Computed values

InB4N5 (Imm2) by RPA@r2SCAN → formation enthalpy -0.64 eV atom⁻¹
Ga<sub>4</sub>N<sub>2</sub>AsSb (Pmm2, no. 25) by r2SCAN → formation enthalpy -0.05 eV atom⁻¹
MgW<sub>2</sub>O<sub>6</sub> (P-31m, no. 162) by PBEsol → formation enthalpy -2.19 eV atom⁻¹
Pb4CdSe2Te3 (R3m) by HSE06 → formation enthalpy -0.50 eV atom⁻¹